Simulation summary

Calculations on La2YGa [Cmcm] with DFT-r2SCAN yield an avg. Bader vol. (La) of 32.1 Å^3, an avg. Bader vol. (Y) of 29.6 Å^3 and an avg. Bader vol. (Ga) of 34.9 Å^3.
Calculations on AcMgPbI [R-3m, No. 166] with r2SCAN+rVV10 shifted to the HSE06 gap yield a refractive index perpendicular to the c axis at 589 nm of 4.54 and an index of refraction along c at a wavelength of 589 nm of 3.89.
With DFT-r2SCAN, we obtain for YGa2Ge [P4/mmm, No. 123] an unscreened Drude plasma energy of 7.58 eV, a minimum principal-axis bare plasma energy ħω_p,min of 7.43 eV, a position of the lowest plasmon resonance of 14.76 eV, a plasmonic figure of merit −ε′/ε″ at 633 nm of 0.52, a solar absorptance of an opaque sample of 24 % and a T_vis of a 10 nm film of 15 %.
Calculations on Cs3CeAc2Te6 [C2/m] with r2SCAN+rVV10 yield a conduction-band density-of-states effective mass of 15 m_0, a 300 K effective density of conduction-band states NC of 1.5e+21 cm⁻³, an energy offset of the next same-spin conduction band of 0.00 eV, an absolute energy difference between the majority- and minority-spin conduction band edges of 0.20 eV, a density of states effective mass of holes of 17 m_0 and an effective density of states for holes at room temperature of 1.8e+21 cm⁻³.